Formula; Symmetry; Theory; Zero-frequency electronic refractive index; Electronic dielectric constant; Refractive index at a wavelength of 589 nm; Δn (long-wavelength limit); Birefringence at 589 nm; νd
C13H15CuN3O5; Pc; r²SCAN+rVV10 shifted to the HSE06 gap; 1.67; 2.77; 1.69; 0.195; 0.210; 36
Cs2TcBrCl5; I4mm; r²SCAN+rVV10 shifted to the HSE06 gap; 1.90; 3.59; 1.96; 0.044; 0.061; 16